Simulation summary

[B3LYP-D4/C-PCM with 12 explicit outer waters] [Ca(SO4)(H2O)7] dissolved in water, square antiprismatic, singlet, ligand bound by 1 sulfuryl O; ligand, in any protonation state: sulfate: mean Ca–O(sulfuryl) bond length = 2.451 Å, Ca–water bond distance (avg.) = 2.507 Å, total number of HBs donated to the outer solvating waters = 10, nHB accepted from outer-shell waters = 7